compound & symmetry & case & experimental value & theory & remark & result \\
\hline
(1 1 0) AlMnNiRu surface & F4̄3m & 8.2-Å-thick slab & - & GGA-PBEsol & - & workfunction 4.77 eV \\
Co₂Cu₇Pt₃ & Cmmm & - & - & EAM (force field) & - & atomic volume 11.9 A^3/atom \\
(1 0 0) GeHgRb₂Se₄ surface & I4̄ & 15.5-Å-thick slab & - & N12-SX & - & VBM depth below vacuum 5.62 eV \\
zinc-blende CdSe & - & - & CdSe (P63mc): hole mass 0.6 m_e & vdW-DF3-opt1 & - & hole eff. mass (directional harmonic avg.) 0.118 m₀ \\
(0 0 1) V₄W₃ surface & I4/mmm & 10.6-Å-thick slab & - & r²SCAN+SOC & - & workfunction 4.20 eV \\
(101̄1) AuPt₂Sn₄ surface & R3̄m & 11.3-Å-thick slab & - & HSE06 & - & average DOS within approximately ±0.2 eV of the Fermi level 0.266 states/eV per atom \\
(1 1 0) MgRhRuZr surface & F4̄3m & 8.9-Å-thick slab & - & r²SCAN+D3(BJ)-ATM & - & average DOS within approximately ±0.2 eV of the Fermi level 0.690 states/eV per atom \\
LaAuOS & Cmme & - & - & optPBE-vdW & - & computed widest DOS gap near the Fermi level EF 1.140 eV; computed HOMO-LUMO gap 1.140 eV \\
LiNaO₄PdZn & P2/m & - & - & GGA-PBEsol & - & ΘD (elastic) 428.3 K \\
Mg₃Rh₄V & P4/mmm & neutral Mg vacancy (8-fold site), 32-site supercell & - & r²SCAN & - & average DOS within approximately ±0.4 eV of the Fermi level 0.739 states/eV per atom; spin polarisation of the electronic states near the Fermi level 23.51 %; cell spin magnetic moment 2.166 Bohr magnetons; highest spin magnetic moment among all atomic sites 0.614 Bohr magnetons \\
TiW5AlCu & Pmm2 & - & - & GGA-PBEsol & - & atomic volume 14.9 A^3/atom \\
CdO₇Zn₆ & Imm2 & Al on the Zn site (site 3 of 3), 1/12 substitution & - & r²SCAN & - & a-axis length 3.240 Å; unit cell dimension b 22.91 Å; length of lattice vector c 4.634 Å; mean distance between the dopant and its 4 nearest neighbours 1.789 Å; volume change per atom -0.411 % \\
C₂GeInMo₄ & P6̄m2 & - & - & HISS & - & computed bandgap energy 0.00 eV \\
Ag₂V₃ & I4/mmm & - & - & MS-PBEl & - & average DOS within approximately ±0.4 eV of the Fermi level 0.781 states/eV per atom \\
F₆MgMo & C2/m & free-standing 2D crystal, 1L & - & r²SCAN+D3(BJ) & - & highest spin magnetic moment among all atomic sites 1.264 Bohr magnetons \\
Cl₃CsGa & P1̄ & - & - & GGA-PBEsol & - & effective mass of electrons 0.93 m₀ \\
(1 0 0) O₂Sr surface & Immm & 10.5-Å-thick slab & - & r²SCAN+D3(BJ)-ATM & - & EA 1.26 eV \\
CGe₃Si & Cm & - & - & GFN1-xTB (tight binding) & - & average DOS within approximately ±0.4 eV of the Fermi level 0.061 states/eV per atom \\
Cu₄Sn & P4/nbm & - & - & r²SCAN & - & ΔEf 0.15 eV per atom \\
Ga5P2AsSb2 & Imm2 & - & - & WC & doubtful: it includes the strain energy of another functional's geometry & ΔEf -0.22 eV per atom \\
Mo₄TaW₃ & Pmmm & neutral W vacancy (site 1 of 2), 32-site supercell & - & OFR2 & - & average DOS within approximately ±0.4 eV of the Fermi level 0.590 states/eV per atom \\
CuPt₇ & Fm3̄m & Mg on the Pt site (next to 2 Cu and 10 Pt), 1/28 substitution & - & GGA-PBEsol & - & average DOS within approximately ±0.4 eV of the Fermi level 1.099 states/eV per atom \\
Ge₂Mn & Fmmm & - & - & LDA & - & atomic volume 13.1 A^3/atom \\
(101̄1) Cu₆Pt surface & R3̄m & 3.5-Å-thick slab & - & optB88-vdW & doubtful: it includes the strain energy of another functional's geometry & surface energy σ 1.57 J m-2 \\